Calculated properties

* MgScSe₂ in No. 164, neutral Se vacancy (next to 6 Mg), supercell of 36 atoms: r²SCAN density of states N(E) averaged over approximately EF ± 0.4 eV 0.375 states/eV per atom
* WC-type niobium mononitride in No. 187, Zn substituting for Nb, 25% Zn doping: LDA density of states N(E) averaged over approximately EF ± 0.4 eV 0.431 states/eV per atom